The (11-20) surface of CoAg (P-6m2) (5.3 Å film) was studied in PBEsol, where its magnetic moment per atom equals 0.9 μ_B/atom.
Within PW91, the (110) surface of CoCuAl2 intermetallic (P4/mmm) (thickness t = 8.0 Å) is found to have a magnetic moment per atom of 0.1 μ_B/atom.
a MoPt2-type VNi2(010) slab (thickness t = 5.3 Å) was studied in PBEsol, where its magnetic moment per atom equals 0.3 μ_B/atom.
L12 FePt3 (Pm-3m) was studied in PBEsol, where its magnetic moment per atom equals 1.1 μ_B/atom. In the lab, FePt3 (disordered, Fm-3m) shows a saturation moment per atom of 1 μB (disordered by plastic deformation, 24.9 at.% Fe).